DFT results

crystal; space group; system; method; median heat-carrier MFP [nm]; median group velocity of heat-carrying phonons [km s⁻¹]; median phonon lifetime (heat-carrying modes) [ps]
As2 Co2 Cu1 O8; No. 2; calculated at 600 K; r2SCAN+U; 19; 2.7; 5.4
ZnNiFe4O8; R3m; at 600 K; r2SCAN+U; 12; 3.5; 2.7
Ca2 O4 Zr1; No. 55; calculated at 300 K; r²SCAN; 26; 3.8; 6.1
Ba5TeSe4; Immm; at 300 K; r2SCAN+rVV10; 31; 1.7; 17